LaScB₂O₆ in R-3, No. 148; MACE-MPA-0 (machine-learned potential); lowest optical phonon at the zone centre (negative if imaginary) 74.30 cm⁻¹
Rb₂BiPb₃ in R-3m, No. 166; revPBE; lowest optical phonon at the zone centre (negative if imaginary) -54.30 cm⁻¹
Cu₂PbGeSe₄ in I-4, No. 82; PET-OMat-S (machine-learned potential); lowest optical phonon at the zone centre (negative if imaginary) 25.55 cm⁻¹
Mg3CdZn2Te6 in Pm; SevenNet-0 (machine-learned potential); lowest optical phonon at the zone centre (negative if imaginary) 31.98 cm⁻¹
CaF2 in Fm-3m; rev-vdW-DF2; lowest optical phonon at the zone centre (negative if imaginary) 236.2 cm⁻¹
cesium silver antimony bromide (Cs₂AgSbBr₆) in Fm-3m, No. 225, using the Cs₂AgSbCl₆ cell parameters; PBEsol; lowest optical phonon at the zone centre (negative if imaginary) -25.81 cm⁻¹; mean electronic relative permittivity 7.140; long-wavelength refractive index (mean over directions) 2.672; birefringence (extraordinary less ordinary index) 0.000
ZrZn₂In in P4/mmm, No. 123; PBEsol; lowest optical phonon at the zone centre (negative if imaginary) 105.8 cm⁻¹
SnGeO2 in P4/nmm; LDA; lowest optical phonon at the zone centre (negative if imaginary) 43.89 cm⁻¹
perovskite potassium nickel trifluoride; PBEsol+U (remark: not the ground state); lowest optical phonon at the zone centre (negative if imaginary) 130.1 cm⁻¹
MgZnO2 in Cm, at 12 GPa; PBEsol; lowest optical phonon at the zone centre (negative if imaginary) 99.34 cm⁻¹
SnGe₄Si in P3m1, No. 156, under biaxial strain of -0.75% in the (11-20) plane; PBE; lowest optical phonon at the zone centre (negative if imaginary) 44.84 cm⁻¹
Al₃As₂Sb in P3m1, No. 156, under biaxial strain of +0.5% in the (10-10) plane; PBEsol; lowest optical phonon at the zone centre (negative if imaginary) 51.00 cm⁻¹
SrMnSi₂ in I4/mmm, No. 139; MACE-MPA-0 (machine-learned potential); lowest optical phonon at the zone centre (negative if imaginary) 72.63 cm⁻¹
Cd₃B₂Ge₃C₂ in P-6m2, No. 187; PET-OMat-S (machine-learned potential); lowest optical phonon at the zone centre (negative if imaginary) -227.1 cm⁻¹
TiNb2TaC4 in P2/m; PET-MAD-S 1.6 (machine-learned potential); lowest optical phonon at the zone centre (negative if imaginary) 106.6 cm⁻¹
Ga₂SbBr in Cm, No. 8; PBE+D3(BJ); lowest optical phonon at the zone centre (negative if imaginary) 25.95 cm⁻¹